Formula; Space group; Case; lab value; Theory; Calculated VBM–CBM gap [eV]
orthorhombic perovskite MgTiO3; Pnma; -; MgTiO3 (R-3): band gap 3.7 eV (298 K); HSE06; 4.0
NaRbTeSe; P3m1; -; -; HSE06; 0.9
tetragonal HfRu2Si; P4/mmm, tetragonal; -; -; HSE06; 0.0
Hf2TaAlC4; Pmmm; -; -; r2SCAN+SOC; 0.0
orthorhombic BPd2; Pnnm, orthorhombic; +1% strain applied along the [001] axis; -; HSEsol; 0.0
orthorhombic ordered Ba0.5Sr0.5CaSi; Pmn2_1, orthorhombic; -; -; HLE17; 0.6
trigonal AlLuO6W; P312, trigonal; -; -; PBEsol; 3.0
monoclinic PdPtSe4; P2_1/c, monoclinic; -; -; r2SCAN+rVV10; 0.4
cubic CLiSc; F-43m, cubic; -; -; PBEsol; 0.9
trigonal F6KNaTi; P312, trigonal; +3% biaxial (10-10) strain at constant perpendicular cell length; -; PBEsol; 5.1
L12 TiAl3; Pm-3m; +1% biaxial strain in the (001) plane; unstrained TiAl3 (phase not stated): band gap 0 eV (metallic, no gap); HSE06; 0.0
monoclinic ordered PbS0.8Te0.2; C2/m, monoclinic; -; -; HSE06; 0.9